crystal, symmetry, case, functional, result
RhNbTa4, Cmmm, -, r²SCAN, bulk elastic modulus 220 GPa
Co7Ge, Pmm2, P_i, r²SCAN, binding energy of a single interstitial P atom -1.58 eV; change in cell volume induced by one extra phosphorus atom 16.3 Å^3; change in total magnetic moment of the cell on adding one P atom -1.77 μ_B